At the HSE06 on r²SCAN geometries level, an O atom (bonded to 1 In, 1 Ga and 1 Zn; 2.42 Å from the defect) at an O vacancy holding two H (charge 0; as two H on metals; the missing O was bonded to 1 In and 2 Ga; nearest metals Ga at 1.6 Å, In at 2.2 Å, Ga at 2.5 Å, Zn at 2.9 Å and Ga at 3.6 Å) in InGaZnO<sub>4</sub> (amorphous, low density, 5.53 g/cm³) (remark: such values missed their lab check; a learned potential made the glass) shows a C_Q (e²qQ/h) of ¹⁷O of 5.49 MHz.